Simulation summary

Crystal	System	Method	Wiberg bond index (WBI) for the Mo-O bond to the departing group	IAO-derived charge of the molybdenum center [e]	IAO charge q(O) of the leaving atom [e]
third TS in the Mo-O bond-breaking reaction between H₂PO₄⁻(aq) and the MoO₃ model cluster MoO₂(OH)-OMoO₂OH	3 further explicit waters, etchant at 1 mol/L, a path on which the metal first binds the new group; at this point: Mo-O breaks	ωB97M-V/SMD//B3LYP-D4	0.03	1.91	-0.84